DFT results

[PBE] (001) zinc tungsten oxide surface (space group P2/c), 7.5 Å thick: computed energy band gap = 2.77 eV
[r2SCAN] AuSb2 (space group Pa-3): density of states N(E) averaged over approximately E_F ± 0.4 eV = 0.393 states/eV per atom
[r2SCAN] Ru5Rh2 (space group C2/m): E_f = 0.07 eV per atom
[SCAN] MgAl2 (space group Fd-3m), neutral Mg vacancy, 48-atom cell: density of states N(E) averaged over approximately E_F ± 0.4 eV = 0.421 states/eV per atom